[PBEsol] NaCl-type MgSe, +1.5% biaxial strain in the (110) plane: strain energy Es = 3.753 meV/atom, mean in-plane stress σ∥ (positive = tensile) = 1.977 GPa
[HSE06] SrPb5Te6 in C2/m, on the lattice of SrCa5Te6 (remark: without LO-TO splitting): highest phonon wavenumber at q = 0 (without LO–TO splitting) = 137 cm-1
[HSE06] Zn₂SnPbSb₄ in I-4, #82, at 1.5 GPa: average volume per atom = 31.4 Å³/atom
[r2SCAN+SOC] TiRh2 in Cmmm, -0.5% biaxial strain in the (001) plane: average volume per atom = 14.2 Å³/atom
[r2SCAN+D4+SOC] Cs₃RbAu₂P₂ in Pm, #6: formation energy from the elements = -0.55 eV per atom
[PBEsol] Mg₃Zn₂CdCl₆ in C2/m, #12 (remark: doubtful: it relaxed to a cell whose proportions differ from the given one's by over 8%): average high-frequency dielectric constant = 9.514, directionally averaged long-wavelength refractive index = 3.085
[r²SCAN] Cs₂HfBr₅I in I4mm, #107, -1% uniaxial strain along [110]: lowest optical phonon frequency at Γ (imaginary shown as negative) = 22.78 cm-1, average high-frequency dielectric constant = 3.235, directionally averaged long-wavelength refractive index = 1.799
[HSE06] stannite-type Cu₂HgSnSe₄, +0.5% uniaxial strain along [110]: theoretical band gap Eg = 0.31 eV; vs expt.: unstrained Cu2HgSnSe4 (tetragonal, I-42m): band gap = 0.17 eV